{"formula": "an isolated pair of neutral Ni and Pt atoms", "case": "lowest electronic state found, relative to the separate atoms", "xc": "scalar-relativistic LDA", "remark": "not checked against measurements", "V(r = 0.8 Å) [eV]": 426.2, "V(r = 0.9 Å) [eV]": 250.5}
{"formula": "isolated Ti⁰–Cd⁰ atom pair", "case": "pair energy minus the sum of the isolated-atom energies, lowest state found", "xc": "scalar-relativistic ωB97M-V", "remark": "not checked against measurements", "V(r = 2.2 Å) [eV]": 1.690, "V(r = 2.4 Å) [eV]": 0.822, "V(r = 2.6 Å) [eV]": 0.438}
{"formula": "isolated Pd⁰–In⁰ atom pair", "case": "pair energy minus the sum of the isolated-atom energies, lowest state found", "xc": "scalar-relativistic CCSD(T)", "remark": "not checked against measurements", "V(r = 1.5 Å) [eV]": 27.60, "V(r = 1.6 Å) [eV]": 16.66, "V(r = 1.8 Å) [eV]": 4.989, "V(r = 2 Å) [eV]": 0.217, "V(r = 2.2 Å) [eV]": -1.563}
{"formula": "isolated Se⁰–Kr⁰ atom pair", "case": "pair energy minus the sum of the isolated-atom energies, lowest state found", "xc": "scalar-relativistic ωB97M-V", "remark": "not checked against measurements", "V(r = 1.3 Å) [eV]": 47.85, "V(r = 1.4 Å) [eV]": 31.93, "V(r = 1.5 Å) [eV]": 21.23, "V(r = 1.6 Å) [eV]": 14.07, "V(r = 1.8 Å) [eV]": 6.196, "V(r = 2 Å) [eV]": 2.834}
{"formula": "isolated Nb⁰–Sb⁰ atom pair", "case": "pair energy minus the sum of the isolated-atom energies, lowest state found", "xc": "scalar-relativistic PBE0", "remark": "not checked against measurements", "V(r = 0.8 Å) [eV]": 602.3, "V(r = 0.9 Å) [eV]": 374.7, "V(r = 1 Å) [eV]": 243.5, "V(r = 1.1 Å) [eV]": 162.5, "V(r = 1.2 Å) [eV]": 109.6, "V(r = 1.3 Å) [eV]": 74.08}
{"formula": "an isolated pair of neutral Cl and I atoms", "case": "lowest electronic state found, relative to the separate atoms", "xc": "scalar-relativistic PBE0", "remark": "not checked against measurements", "V(r = 2 Å) [eV]": -1.138, "V(r = 2.2 Å) [eV]": -2.301}
{"formula": "isolated As⁰–Xe⁰ atom pair", "case": "pair energy minus the sum of the isolated-atom energies, lowest state found", "xc": "scalar-relativistic PBE0", "remark": "not checked against measurements", "V(r = 2.2 Å) [eV]": 2.851, "V(r = 2.4 Å) [eV]": 1.790, "V(r = 2.6 Å) [eV]": 1.413, "V(r = 2.8 Å) [eV]": 0.802, "V(r = 3 Å) [eV]": 0.433, "V(r = 3.25 Å) [eV]": 0.192}
{"formula": "an isolated pair of neutral Br and Hg atoms", "case": "lowest electronic state found, relative to the separate atoms", "xc": "scalar-relativistic PBE0", "remark": "not checked against measurements", "V(r = 2.4 Å) [eV]": -0.871}
{"formula": "isolated Se⁰–Sb⁰ atom pair", "case": "pair energy minus the sum of the isolated-atom energies, lowest state found", "xc": "scalar-relativistic Hartree-Fock", "remark": "not checked against measurements", "V(r = 0.7 Å) [eV]": 863.5, "V(r = 0.8 Å) [eV]": 528.7, "V(r = 0.9 Å) [eV]": 324.5, "V(r = 1 Å) [eV]": 204.1, "V(r = 1.1 Å) [eV]": 132.3, "V(r = 1.2 Å) [eV]": 87.82}
{"formula": "isolated S⁰–Re⁰ atom pair", "case": "pair energy minus the sum of the isolated-atom energies, lowest state found", "xc": "scalar-relativistic PBE0", "remark": "not checked against measurements; lacks spin-orbit coupling, which matters here", "V(r = 1 Å) [eV]": 125.0, "V(r = 1.1 Å) [eV]": 78.11, "V(r = 1.2 Å) [eV]": 49.06, "V(r = 1.3 Å) [eV]": 29.26, "V(r = 1.4 Å) [eV]": 16.53, "V(r = 1.5 Å) [eV]": 8.346}
{"formula": "isolated Kr⁰–Te⁰ atom pair", "case": "pair energy minus the sum of the isolated-atom energies, lowest state found", "xc": "scalar-relativistic MP2", "remark": "not checked against measurements", "V(r = 0.4 Å) [eV]": 5238.3, "V(r = 0.45 Å) [eV]": 3708.6, "V(r = 0.5 Å) [eV]": 2716.4, "V(r = 0.6 Å) [eV]": 1569.8, "V(r = 0.7 Å) [eV]": 951.6, "V(r = 0.8 Å) [eV]": 579.8}
{"formula": "isolated Al⁰–V⁰ atom pair", "case": "pair energy minus the sum of the isolated-atom energies, lowest state found", "xc": "scalar-relativistic LDA", "remark": "not checked against measurements", "V(r = 0.15 Å) [eV]": 10367.2, "V(r = 0.2 Å) [eV]": 5918.5, "V(r = 0.25 Å) [eV]": 3734.8, "V(r = 0.3 Å) [eV]": 2551.5, "V(r = 0.35 Å) [eV]": 1752.1, "V(r = 0.4 Å) [eV]": 1219.4}